Calculated properties

Formula; Space group; Case; Theory; Result
monoclinic HfTi2Nb2N5; No. 12; neutral Hf_Nb center, 30-site supercell; PBEsol; density of states within about 0.4 eV of the Fermi level 0.391 states/eV per atom
hexagonal GeC; No. 194; free-standing 2D crystal, 2 layers thick; LDA; cleavage energy 0.2 J/m²
ZrTaC2; R-3m; neutral Ta vacancy, 28-atom cell; r²SCAN; "mean outward shift of the defect site's first shell of neighbours 0.122 Å; largest shift of a host atom 0.131 Å"
rhombohedral InSe; No. 160; free-standing 2D crystal, 2 layers thick; LDA; hole mass (harmonic mean over directions) 1.648 m_e